First-principles data

(100)-oriented tetragonal Au₄In surface (space group I4/m, #87), 6.6 Å thick film by HSE06 hybrid DFT (remark: doubtful: it includes the strain energy of another functional's geometry) => surface energy γ 0.89 J/m²
Rb2VF2Cl4 (space group C2/m), (110) surface, 11.2 Å film by GGA-PBEsol => surface energy γ 0.07 J/m²